DFT results

## amorphous HfO2 and amorphous SiO2 between TiN(001) electrodes with 1.7 more O per nm², O atom (bonded to 1 Si at 1.62 Å and 1 Ti at 1.84 Å with an angle of 133°; 2.0 Å into the amorphous SiO2 from the electrode's outer plane) in a stack
PBEsol ΔSCF on r2SCAN geometries results
remark: atoms' shifts narrowly missed their lab check; one small model of the interface; the shift's zero is unsure by a few tenths of an eV; includes this model's interface dipole
O 1s core-level shift with respect to the mean binding energy in a-HfO2 3–5.5 Å from the metal: -0.98 eV
O 1s binding energy shift due to initial-state effects, relative to the mean over O atoms in the amorphous HfO2 lying 3 to 5.5 Å from the metal: -0.95 eV
O 1s binding-energy shift due to final-state effects (reference: average line in amorphous HfO2, 3 to 5.5 Å from the metal): -0.03 eV

## amorphous Al2O3 on amorphous InGaZnO4, O atom (bonded to 1 H at 0.97 Å, 1 Ga at 1.86 Å and 1 Al at 2.06 Å; bonded to the added H; 0.7 Å into the amorphous InGaZnO4 from the interface) at an O vacancy with added 2 H (charge +4; 1.8 Å into the amorphous InGaZnO4 from the interface) in a stack
HSE06 ΔSCF results
remark: atoms' shifts narrowly missed their lab check; one small model of the interface; includes a wider rearrangement of the stack; atoms move off their sites; the passivant doesn't stay bonded at the defect; the defect has rebonded away from its first site
O 1s core-level shift relative to the same atom in the defect-free structure: 3.42 eV

## amorphous InGaZnO4 (a-InGaZnO4), O atom (of a hydroxyl; neighbours Ga at 1.89 Å (which has 4 O), Zn at 2.14 Å (4 O), Zn at 2.43 Å (4 O); H at 0.980 Å; 0.98 Å from the defect) at interstitial H (charge -1; as a hydroxyl; nearest metals Ga at 2.3 Å, Ga at 2.4 Å, Ga at 2.7 Å, Zn at 2.7 Å and Zn at 2.7 Å)
LAK ΔSCF on r2SCAN geometries results
remark: a learned potential made the glass; the structure isn't a minimum in HSE06; it may ionize in a larger cell; metals trap two of the electrons, and in HSE06 such forms are almost never as stable as charge +1; includes a lasting rearrangement of the glass; without the cell's charged background, about 0.2 eV higher per unit of positive charge
O 1s XPS binding energy shift vs. the mean over O atoms in the defect-free film: 1.62 eV

## amorphous In-Ga oxide (In:Ga = 1:2), O atom (of a hydroxyl; neighbours In at 2.09 Å (which has 5 O), In at 2.15 Å (6 O); H at 0.977 Å; 0.98 Å from the defect) at an O vacancy holding two H (charge +2; as one H on metal and a hydroxyl; the missing O was bonded to 1 In and 2 Ga; nearest metals Ga at 1.8 Å, In at 2.1 Å, Ga at 2.2 Å, In at 3.3 Å and Ga at 3.6 Å)
HSE06 ΔSCF on r2SCAN geometries results
remark: a learned potential made the glass; the structure isn't a minimum in HSE06; without the cell's charged background, about 0.2 eV higher per unit of positive charge
O 1s XPS binding energy shift vs. the mean over O atoms in the defect-free film: 0.67 eV

## amorphous Ga2O3 (a-Ga2O3), O atom (neighbours Ga at 1.92 Å (which has 5 O), Ga at 1.96 Å (3 O), Ga at 2.03 Å (5 O), Ga at 2.10 Å (5 O); 3.53 Å from the defect) at an O vacancy (charge 0; the missing O was bonded to 3 Ga; nearest metals Ga at 1.2 Å, Ga at 1.9 Å, Ga at 2.5 Å, Ga at 3.3 Å and Ga at 3.4 Å)
HSE06 ΔSCF on r2SCAN geometries results
remark: not checked against measurements; a learned potential made the glass; includes a lasting rearrangement of the glass
O 1s XPS binding energy shift vs. the mean over O atoms in the defect-free film: -0.01 eV

## quartz (silica) in #154, tin–sulfur defect pair (Sn_Si–S_O), charge 0, atom: O with 1 Si at 1.62 Å and 1 Sn at 1.92 Å, 1.9 Å from the defect
PBEsol ΔSCF on r2SCAN geometries results
remark: such values missed their lab check
O 1s core-level shift relative to the perfect crystal: -0.63 eV

## C in Fd-3m, Mg on C's site next to O on C's site, charge -2, atom: O with 2 C at 1.38 Å and 1 Mg at 1.72 Å, part of the defect
HSE06 ΔSCF on r2SCAN geometries results
remark: such values missed their lab check
O 1s XPS chemical shift vs. interstitial O (q = 0): -0.94 eV

## Cl-covered Si(100)-p(2×1) with all dimers doubly occupied (one Cl per dimer Si), O atom (in C3H6O2; bonded to C, and to Si of the surface) of reacted EtCOOH (inserted into a surface Si-Si bond), surface coverage 0.85 nm⁻²
HSE06 ΔSCF on r2SCAN+rVV10 geometries results
remark: not checked against measurements; other products may be lower
core-level O 1s binding-energy shift (relative to O bonded to C in gaseous EtCOOH): -0.86 eV

## OH-terminated amorphous HfO2 (6.7 OH nm⁻²), O atom (in CHO2; bonded to C, and to Hf of the surface; one of 2 alike) of reacted HCOOH (split into CHO2 (on Hf) and H (on O)), surface coverage 0.84 nm⁻²
r2SCAN ΔSCF on r2SCAN+rVV10 geometries results
remark: not checked against measurements; one small patch, and a learned potential made the glass; other products may be lower
O 1s BE shift (reference: O attached to C in HCOOH vapor): -2.56 eV
O 1s initial-state shift vs. C-bound O in HCOOH(g): -0.47 eV
O 1s BE shift due to final-state effects, referenced to O bound to C in HCOOH vapor: -2.09 eV

## monoclinic zirconia, hydrogen–aluminum defect pair (H_i–Al_Zr), charge 0, atom: O with 1 H at 0.97 Å, 1 Al at 2.13 Å and 2 Zr at 2.32 Å, 1.0 Å from the defect
r2SCAN ΔSCF results
remark: such values missed their lab check
ΔEB(O 1s) relative to the same site in the perfect lattice: 1.97 eV
O 1s binding energy minus its site-averaged value in the defect-free lattice: 1.74 eV
O 1s initial-state CLS vs. the equivalent site in defect-free bulk: 1.15 eV
screening contribution to the O 1s binding-energy shift with respect to the corresponding site in the pristine crystal: 0.82 eV

## orthorhombic HfO2(100) on amorphous Al2O3, O atom (bonded to 3 Al at 1.79 to 1.96 Å; 4.6 Å into the amorphous Al2O3 from the interface) in a stack
HSE06 ΔSCF results
remark: atoms' shifts narrowly missed their lab check; one small model of the interface; the band offset between the layers probably has the wrong sign
O 1s XPS chemical shift referenced to the mean line in the interior of the orthorhombic HfO2: 0.59 eV

## amorphous indium gallium zinc oxide with an atomic ratio of In:Ga:Zn = 1:3:6, O atom (of a hydroxyl; neighbours Zn at 1.95 Å (which has 4 O), Zn at 2.00 Å (4 O), Zn at 2.33 Å (5 O); H at 0.976 Å; 0.98 Å from the defect) at interstitial H (charge -1; as a hydroxyl; nearest metals Zn at 2.3 Å, Zn at 2.4 Å, Ga at 2.4 Å, Zn at 2.7 Å and Zn at 2.9 Å)
r2SCAN ΔSCF results
remark: a learned potential made the glass; metals trap two of the electrons, and in HSE06 such forms are almost never as stable as charge +1; without the cell's charged background, about 0.2 eV higher per unit of positive charge
O 1s XPS binding energy shift vs. the mean over O atoms in the defect-free film: 1.47 eV

## bare TiN(100) surface, O atom (in CHO2; bonded to C, and to Ti of the surface; one of 2 alike) of reacted HCOOH (split into CHO2 (on Ti) and H (on N)), surface coverage 0.86 nm⁻²
PBEsol ΔSCF on r2SCAN+rVV10 geometries results
remark: not checked against measurements; other products may be lower
O 1s binding energy plus the adsorbate-free surface's work function minus the 1s binding energy of O bonded to C in gaseous HCOOH: -3.87 eV

## SiO2 on Si(001) (model 2), O atom (bonded to 2 Si at 1.62 to 1.64 Å with an angle of 145°; 4.3 Å from the defect's centre; 0.9 Å into the amorphous SiO2 from the interface) at an O vacancy (charge 0; 0.9 Å into the Si from the interface) in a stack
HSE06 ΔSCF results
remark: atoms' shifts narrowly missed their lab check; one small model of the interface
O 1s core-level shift relative to the same atom in the defect-free structure: 0.03 eV

## monolayer MoS2 capped with amorphous SiO2, O atom (bonded to 1 S at 1.57 Å and 1 Si at 1.69 Å with an angle of 148°; 0.0 Å from the defect's centre; 0.3 Å into the amorphous SiO2 from the interface) at an O dangling bond (backed by one Si) (charge +1; 0.3 Å into the amorphous SiO2 from the interface) in a stack
PBEsol ΔSCF on HSE06+D3(BJ) geometries results
remark: atoms' shifts narrowly missed their lab check; one small model of the interface; atoms move off their sites
O 1s core-level shift with respect to the mean binding energy in the interior of a-SiO2 without the defect: 0.70 eV
initial-state component of the O 1s binding-energy shift, referenced to the average peak position inside the pristine a-SiO2: 2.34 eV
screening contribution to the O 1s binding-energy shift with respect to the average inside the a-SiO2 without the defect: -1.64 eV

## Al2SiO5 on GaN(0001), O atom (bonded to 1 Al at 1.72 Å and 1 Ga at 1.83 Å with an angle of 127°; 1.0 Å into the amorphous Al2SiO5 from the interface at the Ga face (0001) of GaN) in a stack
HSE06 ΔSCF results
remark: atoms' shifts narrowly missed their lab check; one small model of the interface
ΔEB(O 1s) referenced to the average line position inside the a-Al2SiO5 layer: -1.84 eV

## rutile germanium dioxide in #136, germanium vacancy (V_Ge), charge -4, atom: O with 2 Ge at 1.75 to 1.76 Å, 2.0 Å from the defect
r2SCAN ΔSCF results
remark: such values missed their lab check
O 1s core-level shift relative to the perfect crystal: -2.90 eV
O 1s initial-state CLS vs. defect-free bulk: -3.11 eV
final-state contribution to the O 1s core-level shift relative to the perfect crystal: 0.21 eV

## monolayer WS2 capped with amorphous HfO2, O atom (bonded to 2 Hf at 1.94 to 1.99 Å with an angle of 110°; 0.0 Å from the defect's centre; 1.2 Å into the amorphous HfO2 from the interface) at an O dangling bond (backed by two Hf) (charge -1; 1.2 Å into the amorphous HfO2 from the interface) in a stack
PBEsol ΔSCF on HSE06+D3(BJ) geometries results
remark: atoms' shifts narrowly missed their lab check; one small model of the interface
O 1s core-level shift relative to the same atom in the defect-free structure: -2.32 eV
initial-state O 1s binding energy shift relative to the same atom in the defect-free structure: -1.51 eV
final-state contribution to the O 1s core-level shift relative to the same atom without the defect: -0.81 eV

## amorphous indium gallium zinc oxide with an atomic ratio of In:Ga:Zn = 4:2:3, O atom (neighbours Ga at 1.91 Å (which has 4 O), Zn at 2.00 Å (3 O), In at 2.13 Å (5 O); 2.35 Å from the defect) at an O vacancy holding one H (charge -1; as H on metal; the missing O was bonded to 1 In, 1 Ga and 2 Zn; nearest metals Zn at 1.6 Å, In at 2.0 Å, In at 2.2 Å, Zn at 2.3 Å and Ga at 3.0 Å)
HSE06 ΔSCF on r2SCAN geometries results
remark: not checked against measurements; a learned potential made the glass; it may ionize in a larger cell; metals trap two of the electrons, and in HSE06 such forms are almost never as stable as charge +1; without the cell's charged background, about 0.2 eV higher per unit of positive charge
O 1s XPS binding energy shift vs. the mean over O atoms in the defect-free film: -0.38 eV

## amorphous Al2O3 film on amorphous In3GaZn2O8, O atom (bonded to 2 Al at 1.73 to 1.74 Å with an angle of 138°; 4.9 Å from the defect's centre; 1.8 Å into the amorphous Al2O3 from the interface) at an O vacancy (charge +2; 2.8 Å into the amorphous In3GaZn2O8 from the interface) in a stack
PBEsol ΔSCF on HSE06 geometries results
remark: atoms' shifts narrowly missed their lab check; one small model of the interface; includes a wider rearrangement of the stack; atoms move off their sites; includes this model's interface dipole
O 1s core-level shift with respect to the mean binding energy in the interior of a-In3GaZn2O8 without the defect: 0.46 eV
initial-state component of the O 1s binding-energy shift, referenced to the average peak position inside the pristine a-In3GaZn2O8: -0.62 eV
screening contribution to the O 1s binding-energy shift with respect to the average inside the a-In3GaZn2O8 without the defect: 1.08 eV

## amorphous SiO2 film on amorphous InGaZnO4, O atom (bonded to 2 Si at 1.64 to 1.66 Å and 1 In at 2.43 Å; 5.4 Å from the defect's centre; 3.0 Å into the amorphous SiO2 from the interface) at an O vacancy (charge 0; 1.3 Å into the amorphous InGaZnO4 from the interface) in a stack
PBEsol ΔSCF on HSE06 geometries results
remark: atoms' shifts narrowly missed their lab check; one small model of the interface; includes a wider rearrangement of the stack
O 1s core-level shift relative to the same atom in the defect-free structure: 0.84 eV
initial-state O 1s binding energy shift relative to the same atom in the defect-free structure: 1.17 eV
final-state contribution to the O 1s core-level shift relative to the same atom without the defect: -0.33 eV

## amorphous indium gallium zinc oxide with an atomic ratio of In:Ga:Zn = 5:1:6, O atom (neighbours Ga at 1.91 Å (which has 4 O), Zn at 2.01 Å (4 O), In at 2.26 Å (5 O), In at 2.28 Å (5 O); 2.14 Å from the defect) at an O vacancy (charge +2; the missing O was bonded to 1 In, 1 Ga and 2 Zn; nearest metals Zn at 2.0 Å, Ga at 2.1 Å, In at 2.3 Å, Zn at 2.8 Å and Zn at 3.0 Å)
HSE06 ΔSCF on r2SCAN geometries results
remark: not checked against measurements; a learned potential made the glass; without the cell's charged background, about 0.2 eV higher per unit of positive charge
O 1s XPS binding energy shift vs. the mean over O atoms in the defect-free film: 1.37 eV

## a-SiO2/β-Ga2O3(010), O atom (bonded to 2 Si at 1.60 Å with an angle of 128°; 6.1 Å into the amorphous SiO2 from the interface) in a stack
PBEsol ΔSCF on HSE06 geometries results
remark: atoms' shifts narrowly missed their lab check; one small model of the interface; includes this model's interface dipole
O 1s core-level shift (CLS) referenced to the mean binding energy within the β-phase Ga2O3: 1.16 eV
initial-state part of the O 1s shift (relative to the mean line inside the β-Ga2O3): -0.47 eV
final-state (screening) part of the O 1s shift (relative to the mean line inside the β-Ga2O3): 1.63 eV

## amorphous indium gallium zinc oxide with an atomic ratio of In:Ga:Zn = 1:1:4, O atom (neighbours Ga at 1.82 Å (which has 4 O), Zn at 1.98 Å (4 O), Zn at 1.99 Å (4 O); 2.93 Å from the defect) at an O vacancy holding one H (charge -1; as H on metal; the missing O was bonded to 1 In, 1 Ga and 2 Zn; nearest metals Zn at 1.6 Å, In at 1.6 Å, Zn at 2.1 Å, Zn at 2.4 Å and Ga at 2.9 Å)
HSE06 ΔSCF on r2SCAN geometries results
remark: not checked against measurements; a learned potential made the glass; it may ionize in a larger cell; metals trap two of the electrons, and in HSE06 such forms are almost never as stable as charge +1; without the cell's charged background, about 0.2 eV higher per unit of positive charge
O 1s XPS binding energy shift vs. the mean over O atoms in the defect-free film: 0.20 eV

## amorphous ZrO2 film on amorphous SiO2, O atom (bonded to 2 Zr at 1.93 to 1.94 Å with an angle of 157°; 1.2 Å into the amorphous ZrO2 from the interface) in a stack
r2SCAN ΔSCF on HSE06 geometries results
remark: atoms' shifts narrowly missed their lab check; one small model of the interface
ΔEB(O 1s) referenced to the average line position inside the a-ZrO2 layer: -0.40 eV

## amorphous In2O3, O atom (neighbours In at 2.07 Å (which has 5 O), In at 2.14 Å (5 O), In at 2.18 Å (5 O), In at 2.33 Å (6 O)), defect-free, quenched sample 4
LAK ΔSCF on r2SCAN geometries results
remark: not checked against measurements; a learned potential made the glass
O 1s XPS binding energy shift vs. the mean over O atoms in the defect-free film: 0.24 eV

## amorphous Al2O3 with 7.2 OH per nm², O atom (bonded to C and Si, and to Al of the surface) of intact adsorbed SiMe3(OEt), coverage 0.90 per nm²
HSE06 ΔSCF on r2SCAN+rVV10 geometries results
remark: not checked against measurements; one small patch, and a learned potential made the glass; the surface is metastable, as it has a lower form
core-level O 1s binding-energy shift (relative to O bonded to C and Si in gaseous SiMe3(OEt)): 1.09 eV

## amorphous Al2O3 film on amorphous InGa3Zn2O8, O atom (bonded to 1 H at 0.99 Å, 1 Ga at 1.96 Å and 1 Zn at 2.21 Å; bonded to the added H; 4.0 Å into the amorphous InGa3Zn2O8 from the interface) at W on Ga's site with added H (charge +3; spin moment 1 μB; 2.7 Å into the amorphous InGa3Zn2O8 from the interface) in a stack
r2SCAN ΔSCF on HSE06 geometries results
remark: atoms' shifts narrowly missed their lab check; one small model of the interface; the mean of any spin-split line; includes a wider rearrangement of the stack; a lower structure may be missing
O 1s core-level shift relative to the same atom in the defect-free structure: 2.18 eV

## Si(001)–HfSiO4 interface, O atom (bonded to 2 Si at 1.64 Å with an angle of 143°; 4.1 Å from the defect's centre; 0.1 Å into the Si from the interface) at a Si dangling bond (backed by three Si) (charge -1; 0.2 Å into the Si from the interface) in a stack
HSE06 ΔSCF results
remark: atoms' shifts narrowly missed their lab check; one small model of the interface; includes this model's interface dipole
O 1s core-level shift with respect to the mean binding energy in the interior of a-HfSiO4 without the defect: -0.79 eV

## amorphous indium gallium zinc oxide with an atomic ratio of In:Ga:Zn = 5:1:3, O atom (neighbours Ga at 1.86 Å (which has 4 O), Zn at 1.99 Å (4 O), In at 2.20 Å (6 O), In at 2.22 Å (5 O); 3.96 Å from the defect) at an O vacancy holding one H (charge +1; as H on metal; the missing O was bonded to 3 In and 1 Zn; nearest metals In at 2.0 Å, In at 2.2 Å, Zn at 2.2 Å, In at 2.7 Å and In at 3.5 Å)
r2SCAN ΔSCF results
remark: not checked against measurements; a learned potential made the glass; without the cell's charged background, about 0.2 eV higher per unit of positive charge
O 1s XPS binding energy shift vs. the mean over O atoms in the defect-free film: 0.58 eV

## gallium zinc oxide (amorphous, 1 Ga per 5 Zn), O atom (neighbours Zn at 1.92 Å (which has 4 O), Zn at 1.97 Å (4 O), Ga at 1.99 Å (5 O), Zn at 2.08 Å (4 O)), undefected host, quenched structure no. 1
HSE06 ΔSCF on r2SCAN geometries results
remark: not checked against measurements; a learned potential made the glass
O 1s XPS binding energy shift vs. the mean over O atoms in the defect-free film: -0.18 eV

## amorphous Al2O3 film on amorphous SiO2, O atom (bonded to 1 Si at 1.60 Å and 1 Al at 1.73 Å with an angle of 109°; 4.7 Å from the defect's centre; 0.5 Å into the amorphous Al2O3 from the interface) at an O vacancy (charge 0; 1.7 Å into the amorphous SiO2 from the interface) in a stack
HSE06 ΔSCF results
remark: atoms' shifts narrowly missed their lab check; one small model of the interface
O 1s core-level shift with respect to the mean binding energy in the interior of a-Al2O3 without the defect: -0.52 eV